DFT results

compound; symmetry; system; functional; remark; specific surface energy [J m-2]
Cr1 Ir4; I4/m, #87; (001)-oriented surface, d_slab = 7.5 Å; DFT (PBEsol); -; 3.4
Al1 Mg1 Zr1; P-62m, #189; (10-10)-oriented surface, d_slab = 13.6 Å; HSE06 hybrid DFT; doubtful: it includes the strain energy of another functional's geometry; 1.6
Cd3 Mg2 S5; I-4m2, #119; (100)-oriented surface, d_slab = 6.1 Å; r2SCAN meta-GGA; -; 0.6
Ba1 In1 Pt2 Sn1; P21/m, #11; (010)-oriented surface, d_slab = 7.0 Å; WC; doubtful: it includes the strain energy of another functional's geometry; 1.0
Ag1 S2 Y1; P3m1, #156; (11-20)-oriented surface, d_slab = 8.0 Å; vdW-DF3-opt1; doubtful: it includes the strain energy of another functional's geometry; 0.7
Ga1 Yb1; Pm-3m, #221; (110)-oriented surface, d_slab = 5.0 Å; WC; doubtful: it includes the strain energy of another functional's geometry; 1.0
NbCu2; P6/mmm; (10-11) surface, 10.5 Å film; HISS; doubtful: it includes the strain energy of another functional's geometry; 2.2
Au1 Mo1 Zr2; P4/mmm, #123; (110)-oriented surface, d_slab = 9.6 Å; optB88-vdW; doubtful: it includes the strain energy of another functional's geometry; 1.9